Calculated properties

MoTe2, sheet
functional: Stillinger-Weber (force field)
in-plane ⟨Y2D⟩: 80.42 N/m

hexagonal ordered GaTe0.5S0.5 (P-6m2)
functional: PBE+D3(BJ)
remark: without LO-TO splitting
highest phonon wavenumber at q = 0 (without LO–TO splitting): 308 1/cm

ordered SnS0.5Se1.5, sheet
functional: DFT-r2SCAN
remark: doubtful
ionization potential (IP): 6.3 eV

rhombohedral ordered Cd0.5Zn0.5Se0.5Te0.5 (R3m), (10-10) plane strained biaxially by -2.4%
functional: DFT-r2SCAN
calculated minimum vertical band gap: 0.357 eV